β-Mg2P2O7 in C2/m, electrons by HSE06 with spin–orbit coupling -> 300 K Seebeck coefficient when doped to 1e+18 carriers per cubic centimeter -395 uV/K, 300 K Seebeck coefficient when doped to 1e+19 carriers per cubic centimeter -206 uV/K, 300 K Seebeck coefficient when doped to 1e+20 carriers per cubic centimeter -64 uV/K
Sr3YRhO6 in #167, conduction-band electrons by r²SCAN with spin–orbit coupling (remark: The electrons are so heavy that they may hop rather than move in bands, which the calculation assumes) -> 300 K Seebeck coefficient when doped to 1e+18 carriers per cubic centimeter -780 uV/K, 300 K Seebeck coefficient when doped to 1e+19 carriers per cubic centimeter -582 uV/K, 300 K Seebeck coefficient when doped to 1e+20 carriers per cubic centimeter -384 uV/K, 300 K Seebeck coefficient when doped to 1e+21 carriers per cubic centimeter -193 uV/K
zircon-type LuVO4, conduction-band electrons by HSE06 with spin–orbit coupling -> 300 K Seebeck coefficient when doped to 1e+18 carriers per cubic centimeter -511 uV/K, 300 K Seebeck coefficient when doped to 1e+19 carriers per cubic centimeter -315 uV/K, 300 K Seebeck coefficient when doped to 1e+20 carriers per cubic centimeter -137 uV/K, 300 K Seebeck coefficient when doped to 1e+21 carriers per cubic centimeter -36 uV/K
rock-salt ErSb in #225, p-type transport by r²SCAN with spin–orbit coupling (remark: The undoped crystal's own electrons and holes change the coefficient by 10 μV/K or more up to 10²¹ per cm³ at 300 K, up to 10²¹ at 600 K and up to 10²¹ at 900 K, and the second set's often at heavier doping and lower temperature too. Those values, of which some even have their sign reversed, hang on the overlap, and on giving electrons and holes the same relaxation time. r2SCAN can close a real gap. In the DFT code and without spin-orbit coupling, HSE06 gives these bands no gap) -> 300 K Seebeck coefficient when doped to 1e+18 carriers per cubic centimeter -7 uV/K, 300 K Seebeck coefficient when doped to 1e+19 carriers per cubic centimeter -7 uV/K, 300 K Seebeck coefficient when doped to 1e+20 carriers per cubic centimeter -6 uV/K, 300 K Seebeck coefficient when doped to 1e+21 carriers per cubic centimeter 2 uV/K
Cu2MgTiSe4 in #121, conduction-band electrons by r²SCAN with spin–orbit coupling (remark: The undoped crystal's own electrons and holes change the coefficient by 10 μV/K or more up to 10¹⁹ per cm³ at 900 K, and the second set's often at heavier doping and lower temperature too. Those values hang on the gap, and on giving electrons and holes the same relaxation time. r2SCAN usually makes a gap too narrow. HSE06 gives these bands a gap of 1.71 eV) -> 300 K Seebeck coefficient when doped to 1e+18 carriers per cubic centimeter -516 uV/K, 300 K Seebeck coefficient when doped to 1e+19 carriers per cubic centimeter -323 uV/K, 300 K Seebeck coefficient when doped to 1e+20 carriers per cubic centimeter -162 uV/K, 300 K Seebeck coefficient when doped to 1e+21 carriers per cubic centimeter -59 uV/K
Li2In2SiS6 in #9, p-type transport by r²SCAN with spin–orbit coupling -> 300 K Seebeck coefficient when doped to 1e+18 carriers per cubic centimeter 591 uV/K, 300 K Seebeck coefficient when doped to 1e+19 carriers per cubic centimeter 395 uV/K, 300 K Seebeck coefficient when doped to 1e+20 carriers per cubic centimeter 217 uV/K, 300 K Seebeck coefficient when doped to 1e+21 carriers per cubic centimeter 76 uV/K
ThCN in #12, p-type transport by HSE06 with spin–orbit coupling -> 300 K Seebeck coefficient when doped to 1e+18 carriers per cubic centimeter 620 uV/K, 300 K Seebeck coefficient when doped to 1e+19 carriers per cubic centimeter 422 uV/K, 300 K Seebeck coefficient when doped to 1e+20 carriers per cubic centimeter 224 uV/K, 300 K Seebeck coefficient when doped to 1e+21 carriers per cubic centimeter 51 uV/K
Ca2V2O7 in #12, conduction-band electrons by r²SCAN with spin–orbit coupling -> 300 K Seebeck coefficient when doped to 1e+18 carriers per cubic centimeter -709 uV/K, 300 K Seebeck coefficient when doped to 1e+19 carriers per cubic centimeter -510 uV/K, 300 K Seebeck coefficient when doped to 1e+20 carriers per cubic centimeter -315 uV/K, 300 K Seebeck coefficient when doped to 1e+21 carriers per cubic centimeter -143 uV/K
hexagonal WO3 in P6/mmm, electrons by HSE06 with spin–orbit coupling -> 300 K Seebeck coefficient when doped to 1e+18 carriers per cubic centimeter -475 uV/K, 300 K Seebeck coefficient when doped to 1e+19 carriers per cubic centimeter -291 uV/K, 300 K Seebeck coefficient when doped to 1e+20 carriers per cubic centimeter -148 uV/K, 300 K Seebeck coefficient when doped to 1e+21 carriers per cubic centimeter -25 uV/K
dmitryivanovite (CaAl2O4), conduction-band electrons by HSE06 with spin–orbit coupling -> 300 K Seebeck coefficient when doped to 1e+18 carriers per cubic centimeter -383 uV/K, 300 K Seebeck coefficient when doped to 1e+19 carriers per cubic centimeter -194 uV/K, 300 K Seebeck coefficient when doped to 1e+20 carriers per cubic centimeter -59 uV/K
AgTaO(SeO3)2 in #63, conduction-band electrons by HSE06 with spin–orbit coupling -> 300 K Seebeck coefficient when doped to 1e+18 carriers per cubic centimeter -638 uV/K, 300 K Seebeck coefficient when doped to 1e+19 carriers per cubic centimeter -440 uV/K, 300 K Seebeck coefficient when doped to 1e+20 carriers per cubic centimeter -245 uV/K, 300 K Seebeck coefficient when doped to 1e+21 carriers per cubic centimeter -68 uV/K
Ba6ZrO8 in #225, p-type transport by HSE06 with spin–orbit coupling -> 300 K Seebeck coefficient when doped to 1e+18 carriers per cubic centimeter 637 uV/K, 300 K Seebeck coefficient when doped to 1e+19 carriers per cubic centimeter 443 uV/K, 300 K Seebeck coefficient when doped to 1e+20 carriers per cubic centimeter 270 uV/K, 300 K Seebeck coefficient when doped to 1e+21 carriers per cubic centimeter 133 uV/K